We ran r²SCAN on the (111) surface of Ti2NiOs (Fm-3m) and found that its WF is 3.6 eV.
When Mg$_{2}$OsSi (P6$_{3}$/mmc) is calculated with r²SCAN, the total magnetic moment per atom is 0.0 μB/atom.
When Ca$_{2}$FeMgSn$_{2}$ (P4/nmm) is calculated with r²SCAN, the E$_{f}$ is -0.5 eV atom⁻¹.
When Hf$_{4}$S (P6$_{3}$/mmc) is calculated with r²SCAN+rVV10, the average volume per atom is 20 Å³/atom.
We ran r²SCAN+D4 on BrIrSe (P2$_{1}$/m) and found that its total magnetic moment per atom is 0.0 μB/atom.
We ran r²SCAN on Cr$_{3}$O$_{8}$ (Pnnm) and found that its calculated density is 3.08 g/cm^3, its E$_{compound}$ − E$_{competing}$ phases is 37 meV per atom and its cohesive energy per atom is 4.81 eV atom⁻¹.
As measured, BaTe (Fm-3m) has a formation enthalpy of -266 kJ/mol (NaCl type (B1), 298 K). We ran r²SCAN+rVV10 on rock salt barium monotelluride (Fm$\bar{3}$m) and found that its E$_{f}$ is -2.1 eV atom⁻¹.
We ran r²SCANh on barium yttrium tantalate (Ba$_{2}$YTaO$_{6}$) (I4/m) and found that its average volume per atom is 15 Å³/atom.